{"formula": "zinc blende InP", "sg": "F4̄3m", "case": "Mg(In)-Se(P) complex, charge 0, atom: Se with 1 Mg at 2.63 Å and 3 In at 2.70 Å, part of the defect", "xc": "r2SCAN", "ground-state Bader charge of Se [e]": -0.93}